First-principles data

crystal & symmetry & system & functional & remark & result \\
\hline
electron-impact fragmentation of TaH$_{2}$Cl gas into the cation TaHCl⁺ and the atomic anion H⁻ & - & - & CCSD(T)//ωB97X-D3(BJ) & not checked against measurements & thermochemical reaction threshold ΔE(0 K) 9.98 eV \\
an isolated pair of neutral O and Mg atoms & - & lowest electronic state found, relative to the separate atoms & scalar-relativistic PBE0 & not checked against measurements & potential energy of interaction with the atoms 1.3 Å apart 2.868 eV; potential energy of interaction with the atoms 1.4 Å apart 0.226 eV; potential energy of interaction with the atoms 1.5 Å apart -1.259 eV \\
reaction Co(iPr-amd)2* + H* → Co(iPr-amd)* + HiPr-amd* on Al/Co-terminated CoAl(110) & - & HiPr-amd: N,N'-diisopropylacetamidine, iPr-amd: N,N'-diisopropylacetamidinate & rev-vdW-DF2 & this method puts whole depositions too far uphill; the program warned about an electronic state & energy change of the surface reaction, each species adsorbed on its own -0.67 eV \\
adsorbed CO layer on the Si-terminated (210) surface of TiSi (lattice constants b < c < a) & - & 0.97 nm² cell & rev-vdW-DF2 & not checked against measurements; at best metastable in rev-vdW-DF2; a forced packing, past saturation & average E$_{ads}$ at 16.4 adsorbates/nm², negative for exothermic adsorption -0.51 eV \\
intermediate of the gas-phase ligand exchange NbCl5 + Al(N(CH3)2)3 → Nb(N(CH3)2)Cl4 + Al(N(CH3)2)2Cl & - & singlet, with both the old and the new bonds & ωB97X-D3(BJ) & - & distance between the Nb and Cl atoms whose bond is broken in the reaction 2.55 Å; Nb-Cl Mayer bond order (bond broken by the reaction) 0.66; distance between the Al and N atoms whose bond is broken in the reaction 1.98 Å; Al-N Mayer bond order (bond broken by the reaction) 0.55; niobium–nitrogen distance for the bond that the reaction forms 2.21 Å; Mayer bond order (MBO) of the Nb–N bond created during the reaction 0.59 \\
Cu at the Σ3 (111)[1$\bar{1}$0] STGB in bcc Mo & - & substituting for Mo, 2.91 solute atoms per nm² & LAK + Landauer transport & the same calculation in r2SCAN missed its lab check on pure metals' clean boundaries; may not be converged & ΔRA relative to the clean boundary 0.042 fΩ m²; areal resistance 0.849 fΩ m²; R̄ 49.7 %; Landauer–Büttiker conductance per unit area 0.5853 ×10¹⁵ S/m² \\
adsorbate-free Cu (111) facet & - & C atom (bonded to H, C and N; 3.0 Å above the adsorbate-free surface's top heavy atom) of intact adsorbed imidazole, coverage 1.14 per nm² & RPBE ΔSCF on r2SCAN+rVV10 geometries & not checked against measurements; the hole is probably overscreened in this small cell & core-level C 1s binding-energy shift (relative to C bonded to H, C and N in gaseous imidazole, 1.37 and 1.37 Å from its heavy neighbours, after adding the adsorbate-free surface's work function) -0.39 eV \\
adatom of H on the S face on free-standing monolayer MoSSe (Janus 2H) & - & - & dielectric-dependent range-separated hybrid r2SCAN & such values missed their lab check & (0/+1) defect level above the top of the valence band 1.59 eV; donor ionization energy (0/+1) 1.00 eV; vacuum-referenced (+1/0) charge transition level -4.74 eV; acceptor ionization energy (-1/0) 2.33 eV; (-1/0) defect level below the bottom of the conduction band 0.26 eV; vacuum-referenced (0/-1) charge transition level -4.01 eV \\
Cl adatom on free-standing penta-PdS$_{2}$ monolayer & - & - & DFT-HSE06 & such values missed their lab check & (0/+1) defect level above the top of the valence band 0.37 eV; donor ionization energy (0/+1) 1.81 eV; vacuum-referenced (+1/0) charge transition level -5.83 eV; acceptor ionization energy (-1/0) 1.71 eV; (-1/0) defect level below the bottom of the conduction band 0.48 eV; vacuum-referenced (0/-1) charge transition level -4.50 eV \\
diamond cubic elemental silicon & - & divacancy (V2) (VSi–VSi), charge +1, spin 1/2, about C2h symmetry, nucleus: Si with 4 Si at 2.34 to 2.38 Å, 3.86 Å from the atom with the most spin, mean of 4 alike & r2SCAN on HSE06 geometries & the ground state is unsure; not the lowest state that a search found; the isotropic part lacks core polarization & A$_{iso}$(²⁹Si) -19.6 MHz; axial component b of the ²⁹Si hyperfine tensor (A∥ = a + 2b) -1.71 MHz \\
amorphous In-Ga-Zn oxide (In:Ga:Zn = 10:1:1) & - & O atom (bonded to 3 In; to 3 In and 1 Zn without the defect; 4.00 Å from the defect) at interstitial H (charge +1; as a hydroxyl; nearest metals Ga at 2.4 Å, In at 2.6 Å, In at 2.9 Å, In at 3.1 Å and In at 3.3 Å) & HSE06 on r2SCAN geometries & such values missed their lab check; a learned potential made the glass; includes a lasting rearrangement of the glass & oxygen-17 quadrupolar coupling C_Q 3.42 MHz \\
surface reaction SiHF$_{3}$* → SiF$_{3}$* + H* on the Si-terminated MnP-type RhSi(011) surface (axes b < a < c) & - & - & RPBE//rev-vdW-DF2 & the saddle is mainly another motion than the bond's breaking & E$_{TS}$ − E(gas-phase reactant) 0.31 eV \\
bare m-WO$_{3}$(001) surface & - & ordered monolayer of the amine C6H7N (R-NH2 → RNH2*, R = phenyl), 1.84 molecules per nm², 1 per cell & optB88-vdW on rev-vdW-DF2 geometries & not checked against measurements & per-molecule reaction energy ΔE$_{r}$ (from the uncoated surface and gaseous reactant, ΔE$_{r}$ < 0 favorable) -1.71 eV \\
boron–argon neutral-atom pair in isolation & - & lowest electronic state found, relative to the separate atoms & scalar-relativistic LDA & not checked against measurements & potential energy of interaction with the atoms 0.07 Å apart 11567.3 eV; potential energy of interaction with the atoms 0.1 Å apart 6857.5 eV; potential energy of interaction with the atoms 0.125 Å apart 4831.5 eV; potential energy of interaction with the atoms 0.15 Å apart 3586.9 eV; potential energy of interaction with the atoms 0.2 Å apart 2183.1 eV; potential energy of interaction with the atoms 0.25 Å apart 1422.4 eV \\
wurtzite gallium mononitride & - & substitutional Ir impurity at the Ga site (IrGa), net spin 0 μB at charge +2 and 1 μB at charge +1 & DD-r2SCAN & - & offset ΔQ of the potential energy curve minima for charge states +2 and +1 1.63 amu^½ Å; maximum atomic displacement between charge states +2 and +1 0.13 Å \\
gas-phase dissociation MoCl(NCMe)2 → MoCl(NCMe) + MeCN & - & NCMe: acetonitrile & PBE0-D3(BJ)//ωB97X-D3(BJ) & not checked against measurements; a ground state's spin is unsure & BDE(0 K) 0.33 eV \\
trivalent germanium defect (bonded to two Ge and one O) capped with F near the (001) Ge/GeO$_{2}$ interface & - & 0.8 Å into the Ge from interface 1 & DFT-r2SCAN & one site in one model; the site was built around H, so may be tight; a lower structure may be missing; not checked against measurements & fluorine binding energy (positive when bound, relative to the free atom) for a charge-conserving reaction at q = 0 4.70 eV; BE relative to gas-phase atomic F (E$_{F}$ − E$_{V}$ = 0 in Ge, positive = favorable binding) 4.70 eV; binding energy relative to an isolated F atom with the Fermi level at Ge midgap (positive = bound) 4.62 eV; fluorine binding energy referenced to the free atom for a Fermi level at the germanium conduction band edge (positive when bound) 4.49 eV \\
gaseous Zr(SiH3)(NMe2)3 & - & - & PBE0-D3(BJ) & - & magnitude of the dipole moment 4.17 D; highest occupied molecular orbital eigenvalue, ε$_{HOMO}$ -6.13 eV; calculated ΔE$_{HOMO}$-LUMO 5.65 eV; zero point energy 703.2 kJ mol⁻¹; S°_298 582 J/(mol K); strongest IR band position (harmonic) 2129 cm^-1 \\
4H-SiC & P63mc & interstitial Ta, net spin 1 μB at charge +4 and 0 μB at charge +3 & DD-r2SCAN & the same atoms are lower as another defect; an unsure charge correction; such values missed their lab check & vertical optical emission energy, conduction band to defect, charge +4 before capture 2.60 eV; vertical valence-band-to-defect transition energy, initial charge +4 0.90 eV \\
the gas-phase ion-pair formation e⁻ + GaH2(OtBu) → GaH2⁻ + OtBu⁺ (rearranged) + e⁻ & - & - & CCSD(T)//ωB97X-D3(BJ) & not checked against measurements & thermochemical reaction threshold ΔE(0 K) 8.96 eV \\
gaseous CH2FCl⁻ & - & doublet, in loosely held pieces, anion of: chlorofluoromethane & ωB97X-D3(BJ) & - & Hirshfeld charge of the carbon atom -0.07 e; Hirshfeld net atomic charge on each hydrogen 0.03 e; Hirshfeld charge of the fluorine atom -0.13 e; Hirshfeld charge of the chlorine atom -0.86 e; integrated spin density on the C atom (Hirshfeld partitioning) 0.77; integrated spin density on each H atom (Hirshfeld partitioning) 0.05 \\
N$_{2}$_ad → 2 N_ad on Rh(111) & - & - & r2SCAN+rVV10//rev-vdW-DF2 & not checked against measurements; the slab's lower magnetic state isn't used & energy change of the surface reaction, each species adsorbed on its own -0.54 eV \\
hydroxylated w-ZnO(0001) with a bridging OH coverage of 5.6 nm⁻² & - & C atom (in C2H5S; bonded to 2 H, C and S) of reacted EtSH (split into C2H5S (on Zn) and H (on O)), coverage 0.92 per nm² & r2SCAN ΔSCF on r2SCAN+rVV10 geometries & not checked against measurements; the slab has an unscreened polarization field; other products may be lower & core-level C 1s binding-energy shift (relative to C bonded to 2 H, C and S in gaseous EtSH) -2.66 eV; initial-state part of the C 1s shift (relative to C bonded to 2 H, C and S in gaseous EtSH) -1.19 eV; final-state (screening) part of the C 1s shift (relative to C bonded to 2 H, C and S in gaseous EtSH) -1.47 eV \\
amorphous In-Ga-Zn oxide (In:Ga:Zn = 1:3:2) & - & Ga atom (with a share of the trapped electrons; neighbours O at 1.89, 1.90 and 1.99 Å; nearest metal Ga at 2.45 Å; 3.46 Å from the defect) at interstitial H (charge -1; as a hydroxyl; nearest metals Ga at 2.4 Å, Zn at 2.7 Å, Ga at 2.9 Å, In at 3.1 Å and In at 3.2 Å) & LAK ΔSCF on r2SCAN geometries & not checked against measurements; a learned potential made the glass; metals trap two of the electrons, and in HSE06 such forms are almost never as stable as charge +1; includes a lasting rearrangement of the glass; without the cell's charged background, about 0.2 eV higher per unit of positive charge & gallium 2p core-level binding energy minus its mean value in the film without defects -0.16 eV \\